Simulation summary

Q: What does r²SCAN give for La3RuCu (C2/m)?
A: The orbital-resolved DOS at E<sub>F</sub> for La 5d (eV⁻¹ per La atom) is 0.76, the orbital-resolved DOS at E<sub>F</sub> for La 4f (eV⁻¹ per La atom) is 0.061, the orbital-resolved DOS at E<sub>F</sub> for Ru 4d (eV⁻¹ per Ru atom) is 0.29 and the orbital-resolved DOS at E<sub>F</sub> for Cu 3d (eV⁻¹ per Cu atom) is 0.071.

Q: What does r²SCAN give for monoclinic Ca<sub>16</sub>PdAl<sub>12</sub> (Cm)?
A: The g(E<sub>F</sub>) is 0.42 per eV per atom.

Q: What does r²SCAN give for orthorhombic Mg<sub>5</sub>Pd<sub>6</sub>Cu (Immm) (remark: elastically unstable)?
A: The ρ is 7.52 g/cc.

Q: What does r2SCAN+rVV10 give for monoclinic C<sub>6</sub>H<sub>10</sub>Cl<sub>4</sub>N<sub>2</sub>Pt (P2<sub>1</sub>/c)?
A: The zz component of the N electric-field-gradient tensor in its principal axis system is -1.44 ×10²¹ V/m², the (V<sub>xx</sub> − V<sub>yy</sub>)/V<sub>zz</sub> at the N site is 0.33, the N NQCC (absolute value) is 0.710 MHz and the position of the highest-frequency peak in the nitrogen NQR spectrum is 0.591 MHz.